O3RaSn (Pm-3m, #221)
functional: r2SCAN
volume per atom: 15 A^3/atom

Ga14In13P27Sn2 (P1, #1), no spin
functional: r2SCANh
computed energy gap: 0.7 eV

S2SrTl2 (R-3m, #166)
functional: rev-vdW-DF2
E_form: -1.1 eV atom⁻¹

Cu3Au-type Ir3Ti
functional: r2SCAN
B0: 320 GPa

Bi15GdSSe16Te15 (P1, #1)
functional: r2SCAN+rVV10
G: 13 GPa
Young's modulus: 34 GPa

Ba3O6U (R-3, #148)
functional: r2SCAN+rVV10
B0: 82 GPa

Ti3P-type SiTa3, dilute Mg solute
functional: r2SCAN
enthalpy of solution of Mg: 1.37 eV
enthalpy of solution of Mg at saturation: 1.37 eV
ΔV_rel(Mg): 1.1 Å³
Mg–vacancy binding energy: 0.39 eV

(001) ScSeSi surface (P4/nmm, #129)
functional: r2SCAN
surface energy σ: 0.2 J m⁻²

ordered Hg0.75Cd0.25S (I-42m, #121)
functional: r2SCANh
E_form: -0.4 eV atom⁻¹

CsPtAu2Ga4 (P4/mmm)
functional: r2SCAN+rVV10
G: 16 GPa
Young's modulus: 41 GPa

NaRhIrP (Cmcm)
functional: PBEsol
G: 45 GPa
Young's modulus: 121 GPa

IrLa2 (P42/mnm, #136)
functional: r2SCAN
E_form: -0.7 eV atom⁻¹

Ir5Sn7 (I4mm), (112) surface
functional: r2SCAN
surface energy σ: 1.2 J m⁻²

InS2Y (R-3m, #166)
functional: r2SCAN
G: 26 GPa
Young's modulus: 66 GPa

Mg2FeIr5B2 (P4/mbm)
functional: r2SCAN
B0: 239 GPa

(001) Ba2O surface (P4/nmm, #129)
functional: r2SCAN+rVV10
ionisation energy: 2.2 eV

eringaite (Ca3O12Sc2Si3), (110) face
functional: r2SCAN
remark: may be polar
surface energy σ: 2.3 J m⁻²

C3In2N6 (R-3c, #167)
functional: HSE06
computed smallest direct band-gap energy Eg,dir: 3.37 eV
computed SOC-corrected band gap: 3.37 eV

(001) BeO4Sr3 surface (Pnma, #62)
functional: r2SCAN+rVV10
surface energy σ: 0.7 J m⁻²

CaInN (P63mc, #186)
functional: r2SCAN+rVV10
E_form: -0.7 eV atom⁻¹

W2MoGeSi5 (Cmmm)
functional: r2SCAN
volume per atom: 14 A^3/atom

KMnS2 (C2/m, #12)
functional: r2SCAN
G: 11 GPa
Young's modulus: 28 GPa

CdIn2GeN4 (I-4)
functional: HSE06
computed smallest direct band-gap energy Eg,dir: 0.98 eV
computed SOC-corrected band gap: 0.98 eV

O7Tl4V2 (P-3m1, #164)
functional: r2SCAN
mass density: 7.21 g/cc
formation energy with respect to competing phases: -16 meV atom⁻¹
cohesive energy (E_coh): 4.76 eV atom⁻¹
experiment: O7Tl4V2 (phase not stated): density = 8.21 g/cm³ (292 K)